Calculated properties

brownmillerite dicalcium aluminate, Sb_{Ca}, 1 in 8; DD-RSH-CAM; calculated E_gap (HOMO-LUMO) 3.191 eV; total magnetic moment per cell 1 Bohr magnetons
PbZr3O7 [P21/m]; DFT (PBEsol); conduction-band effective mass 0.94 m₀
Zn₂PtBa₂ [C2/m], Pd_{Pt}, 1 in 6; DFT (r2SCAN); unit-cell parameter a 12.13 Å; lattice parameter b 4.378 Å; c 12.29 Å; ⟨d_NN⟩ (dopant site, 3-fold coordination) 2.592 Å; relative change in volume per atom 0.203 %
La4Hf3O12 [R-3]; DFT (r2SCAN); volume per atom 13.6 Å³ per atom
Au₅Ni₁₃Li₂ [I-4], far pair; DFT (LDA); electronic density of states near the Fermi level (within about 0.4 eV) 1.395 states/eV per atom; spin polarization near the Fermi level -44.84 %; total magnetic moment per cell 5.688 Bohr magnetons; maximum local spin moment 0.445 Bohr magnetons
CuRu₅WMo [Amm2]; N12; calculated band gap 0.00 eV
MgAgSb [I-4c2]; r2SCAN+D3(BJ)-ATM+SOC (remark: doubtful: it includes the strain energy of another functional's geometry); ΔE_f -0.26 eV atom⁻¹
Al₂Co₃Ir₂Ti [P-4m2], V_{Co}⁰ (14-fold site), 32-atom cell, from the pure elements; MACE-MPA-0 (machine-learned potential); defect formation energy 0.94 eV